| Formula | Space group | Case | Functional | Remark | Vacuum work function [eV] |
|---|---|---|---|---|---|
| GeSSe | - | Cl_S in a sheet, 1 out of 12 | PBE | doubtful | 5.85 |
| Ni2PdCo2(110) slab | I4mm | t_film = 5.3 Å | vdW-DF-cx | - | 4.76 |